DFT results

Cd4Te3S (Pmn21), (010) surface, ending in Cd2Te2 over CdS, from the bulk band edges | DFT-HSE06 | CBM depth below vacuum: 4.29 eV
monoclinic BaSe₂O₅(011) surface (P2₁/c), top layer half a plane of O, then Se, O, O, Se, half a plane of O and O, from the bulk band edges | DFT-r2SCAN | CBM depth below vacuum: 2.90 eV